Simulation summary

ωB97M-V//r²SCAN+rVV10 gives the ligand transfer F* + HCl → Cl* + HF, which hands Cl to a top Hf atom (originally bonded to 6 F) on HfF4(100) (1.52 nm² cell) (remark: not checked against measurements) an adsorption energy before reaction (negative if bound) of -0.66 eV, a ΔE_r from isolated reactants to desorbed products of 0.22 eV, an energy of the adsorbed product state with respect to the separated reactants of -0.27 eV and a desorption energy of the volatile product of 0.49 eV. r²SCAN+rVV10 predicts that one H2 molecule in amorphous HfSiO4 (at one cell's lowest site, centred 2.56 Å from the nearest atom of the undisturbed glass, closest contact H to O 2.45 Å) (remark: not checked against measurements; a learned potential made the glass) has an E_sol (vs. free gas, < 0 if bound) of -0.29 eV and a zero-point vibrational energy (ZPVE) correction to the solution energy of 0.12 eV. RPBE gives Zn impurity at the hcp Ru (10-12)[1-210] symmetric tilt GB (number of solute atoms per unit GB area = 1.46 nm⁻²) (remark: the same calculation in r2SCAN missed its lab check) an impurity segregation energy at its preferred segregation site, relative to its preferred site in bulk ruthenium (negative if bound) of -0.48 eV. r²SCAN-D4//PBE0-D3(BJ) predicts that the gas-phase reaction [Ga(OEt)3]2 → 2 Ga(OEt)3 (remark: not checked against measurements) has a dissociation enthalpy (T = 298 K) of 207.3 kJ mol⁻¹. transition-state theory on optB88-vdW//r²SCAN+rVV10 predicts that (cyclopentadienyl)tris(dimethylamido)hafnium adsorbed on a full inhibitor layer of butylamine (bound by BuNH2 + OH* → C4H10N* + H2O; 4.2 per nm²), less one molecule per cell, on amorphous HfO2 film surface with an areal OH density of 6.7/nm² (surface cell area 1.19 nm²) (remark: not checked against measurements; one patch of a glass that a learned potential made; with estimated vibrations) has an Arrhenius activation energy E_a,des for desorption of the intact molecule, T = 250 °C of 0.96 eV, a log10 of the first-order rate constant for molecular desorption in s⁻¹ at 150 °C of 7.6, a log10 of the first-order rate constant for molecular desorption in s⁻¹ at 250 °C of 9.8 and a log10 of the first-order rate constant for molecular desorption in s⁻¹ at 350 °C of 11.3. DD-r²SCAN + one-dimensional multiphonon theory with HSE06 coupling predicts that Be_C in 4H-silicon carbide (k configuration on the C sublattice, M(q = +3) = 1 μ_B, M(q = +2) = 0 μ_B) (remark: it has rearranged away from the named sites; a lower electronic state was found; from an extrapolated curve; other routes probably dominate; such values missed their lab check badly, and real capture can be far faster) has a direct multiphonon electron capture cross-section at room temperature, charge state +3 of 6.2e-23 cm². LAK on r²SCAN geometries gives heavily doped GaAs (F-43m) with 1.56% substitution of Ga by Mg ([Mg] = 3.4×10²⁰ cm⁻³) (regularly spaced neutral dopants, constrained to the pristine r2SCAN cell, no SO coupling) (remark: not checked against measurements) an energy of the L valley above the CBM (undoped) of 0.271 eV and a doping-induced shift of the L valley relative to the conduction band edge of -0.001 eV. optB88-vdW//rev-vdW-DF2 gives the reaction Rh(EtCp)(CO)2* + H* → Rh(CO)2* + EtCpH* on Rh(111) (EtCpH: 1-ethylcyclopentadiene) (remark: this method puts whole depositions too far uphill) a reaction energy with each species adsorbed separately of -0.03 eV. HSE06 on r²SCAN geometries predicts that 4H-SiC (P63mc) with a substitutional Sb concentration of 1.0×10²¹/cm³ (2.08% of Si lattice sites) (periodic supercell, dopant charge state q = 0, h site next to 4 C, undoped r2SCAN cell parameters, site point group 3m, SOC not included) (remark: this method missed its lab check; another form is close in energy, and other methods may prefer it) has a calculated shift in bandgap energy from the undoped to the doped crystal (host-like band edges) of -0.051 eV. DFT-r2SCAN predicts that an In atom (bonded to 5 O; to 6 O without the defect; 2.19 Å from the defect) at an O vacancy (charge 0; the missing O was bonded to 3 In and 1 Zn; nearest metals In at 1.8 Å, Zn at 1.8 Å, In at 2.2 Å, In at 2.9 Å and Zn at 3.7 Å) in non-crystalline In–Ga–Zn oxide with [In]:[Ga]:[Zn] = 1:1:2 (remark: not checked against measurements; a learned potential made the glass; with the core hole its sign may differ) has an initial-state ΔBE(In 1s) vs. the In mean in the defect-free film of 0.63 eV and a change in the atom's initial-state In 1s binding energy on introducing the defect of 0.39 eV. rev-vdW-DF2//r²SCAN+rVV10 predicts that the reaction MoCl5 → MoCl4* + Cl* at a full inhibitor layer of trichloro(propyl)silane (bound by Si(nPr)Cl3 → SiC3H7* + 3 Cl*; 1.3 per nm²), less one molecule per cell, on bare W(110) (1.48 nm² cell) (remark: not checked against measurements; its electronic state is in doubt; the inhibitors move aside, over an unknown barrier) has an energy of the transition state with respect to the separated reactants of -6.41 eV and a ΔE_TS, inhibited minus uninhibited surface, each at its best site of -0.27 eV. PBEsol on r²SCAN+rVV10 geometries predicts that an isolated slab with 6 metal-atom layers built from bulk ferroelectric Pca21 Hf0.5Zr0.5O2 in the (100) orientation (polar axis c, Hf and Zr in alternate planes, 1×2 cell, bare, doped with 2 Y for Hf and 1 O vacancy per 51 Å² cell, dopants in the second cation layer at the face with the lower vacuum level before doping) (remark: not checked against measurements; the doped film is only metastable) has a dopant solution energy (bixbyite Y2O3 consumed, monoclinic HfO2 formed) of 0.449 eV per Y and a doping-induced change in the vacuum-level step (face with the higher undoped vacuum level minus face with the lower) of 0.36 eV. ωB97M-V/SMD//B3LYP-D4 with no outer waters gives the [Ir(OH)4(H2O)2]⁻ anion in water (singlet octahedral complex) an intrinsic atomic orbital partial charge on iridium of 1.29 e, an average IAO charge per hydroxide ligand of -0.65 e, a mean net charge per inner-sphere water molecule in the intrinsic atomic orbital basis of 0.16 e and a charge of the most positive hydrogen atom in the intrinsic atomic orbital basis of 0.432 e. r²SCAN+rVV10 predicts that one Ar atom in Si46N32C26H28 model of a-SiCN:H at 21 at% H (at rest in the deepest energy well of a single cell, centered 2.54 Å from the closest atom of the undisturbed matrix, with a closest contact of 2.57 Å between Ar and H) (remark: the glass is a bond-switching model) has an Ar Bader charge of -0.01 e, a largest atomic displacement u_max (glass atoms only) of 0.04 Å and a strain energy of the glass network of 0.00 eV. B2GP-PLYP-D3(BJ)//ωB97X-D3(BJ) gives gaseous IrMe3 (name: trimethyliridium) (remark: not checked against measurements) a vertical ionisation energy (VIE) of 7.57 eV, an adiabatic ionisation energy of 7.53 eV, an electron affinity E(optimized neutral) − E(optimized anion) of 0.41 eV and a vertical detachment energy (VDE) of the anion of 1.73 eV. HSE06 on r²SCAN geometries gives a Zn atom (bonded to 5 O; 3.08 Å from the defect) at an O vacancy (charge +2; the missing O was bonded to 1 In and 2 Zn; nearest metals Zn at 2.2 Å, Zn at 2.3 Å, In at 2.4 Å, Zn at 3.1 Å and In at 3.1 Å) in amorphous In-Ga-Zn oxide (In:Ga:Zn = 2:1:3) (remark: such values missed their lab check; a learned potential made the glass; the sign means little, as η is near 1) a nuclear quadrupole coupling constant C_Q of ⁶⁷Zn of -20.7 MHz.